Within GGA-PBEsol, Cd_Mn in tetragonal Mn2FeGe in P4/mmm, no. 123 (site fraction 1/16) is found to have a substitution energy of 1.78 eV.
Within HSE06 hybrid DFT, trigonal lutetium oxyselenide(11-20) in P-3m1, no. 164 (3.7 Å thin film) is found to have a surface energy of 1.02 J/m2.
Ba3MgFe2O9 in P-3m1 was studied in GAM, where its largest spin moment on one atom equals 2.554 μB.
A (111) film of YbIn3 (about 8 Å thick) was studied in LDA+SOC (remark: doubtful), where its density of states within about 0.2 eV of the Fermi level equals 1.859 states/eV per atom.
Within TM, Zr substituting for Ta in TaNbMo2C2 in P3m1 (1 in 4) is found to have a density of states within about 0.4 eV of the Fermi level of 0.383 states/eV per atom.
orthorhombic La2AuAl7 in C222, no. 21 was studied in GGA-PBEsol, where its density of states within about 0.4 eV of the Fermi level equals 0.366 states/eV per atom.
Within GGA-PBEsol, Vac_I^0 (site 1 of 3) in rhombohedral Na4LiI5 in R-3m, no. 166 (calculated in a cell of 30 atoms) is found to have a net spin moment of the cell of 0.999 μB and a largest spin moment on one atom of 0.034 μB.
Within r2SCAN meta-GGA, Se_O in orthorhombic Cs2IrOCl5 in Cmcm, no. 63 (site fraction 1/4) (remark: doubtful) is found to have a largest spin moment on one atom of 0.843 μB.
tetragonal CsRbBr2F2(100) in I4mm, no. 107 (4.2 Å thin film) was studied in r2SCAN meta-GGA, where its electron affinity equals 2.42 eV.
Nb_Ta in CrB-type tantalum monoboride (site fraction 1/14) was studied in optB88-vdW, where its density of states within about 0.4 eV of the Fermi level equals 0.217 states/eV per atom.
cubic ScAgCuIn(110) in F-43m, no. 216 (6.9 Å thin film) was studied in HSE06 hybrid DFT, where its work function equals 4.18 eV.
C_N in tetragonal LiCa2NSe in P4/mmm, no. 123 (site fraction 1/8) was studied in PBEsol+D3(BJ), where its net spin moment of the cell equals 1 μB and its largest spin moment on one atom equals 0.528 μB.
Within DFT-LDA, tetragonal NaAgZnSnS4 in I-4, no. 82 (remark: doubtful) is found to have a hole mass (harmonic mean over directions) of 0.430 m_e.
Within r2SCAN meta-GGA, the (100) surface of Pt8Sb in I4/mmm (8.4 Å film) is found to have a surface energy of 1.89 J/m2.
A sheet of CoBr2 in P-3m1 (1 layer) was studied in mTASK, where its ionization energy equals 6.63 eV.
Within PBE0-1/3, Sn_Cd^0 in monoclinic Pb2CdSnSe4 in P2/m, no. 10 (calculated in a cell of 32 atoms) is found to have a calculated widest gap near the Fermi level of 0.752 eV and a calculated gap between filled and empty levels of 0.752 eV.
Vac_N^0 (next to 5 Ti and 1 Zr) in orthorhombic ZrTi3N2 in Amm2, no. 38 (24-atom cell, μi = μi(pure element)) was studied in HSE06 hybrid DFT (remark: doubtful: it includes the strain energy of another functional's geometry), where its defect formation energy equals 4.21 eV.
Within MS2, Nb12Bi3Sb in Fm-3 is found to have a density of states within about 0.4 eV of the Fermi level of 0.627 states/eV per atom.
orthorhombic ZrTaNbMoS8 in Pmm2, no. 25 was studied in r2SCAN+rVV10, where its calculated band gap equals 0.00 eV.
Within GGA-PBEsol, Bi_Te (next to 2 Cd and 2 Hg) in orthorhombic Cd2HgZnTe4 in Amm2, no. 38 (site fraction 1/16) is found to have a calculated gap between filled and empty levels of 0.000 eV.
hexagonal Y3CuGa2Al3(10-10) in P-62m, no. 189 (12.0 Å thin film) was studied in vdW-DF2, where its work function equals 3.60 eV.
Within HSE06 hybrid DFT, Te_i^0 in orthorhombic Pb3SnSeTe3 in Pmm2, no. 25 (32-atom cell, μi = μi(pure element)) (remark: doubtful: it includes the strain energy of another functional's geometry) is found to have a defect formation energy of 1.32 eV.
2H-WS2 in P63/mmc was studied in r2SCAN+D3(BJ), where its mean electron mass equals 0.53 m_e.
Within GGA-PBEsol, Ta_Hf (15-fold site) in orthorhombic Hf3AlN in Cmcm, no. 63 (site fraction 1/18) is found to have a density of states within about 0.4 eV of the Fermi level of 0.484 states/eV per atom.